compound  symmetry  system  method  remark  result
tetragonal MoIr(101) surface  P4/mmm  8.9-Å-thick slab  DFT (LDA)  -  E_vac − EF 5.3 eV
orthorhombic Zr3Ge2SiN8  Imm2  neutral missing N atom (next to 1 Ge and 3 Zr), 28-atom simulation cell, with respect to the elemental phases  DFT (LDA)  doubtful: it includes the strain energy of another functional's geometry  formation enthalpy 3.2 eV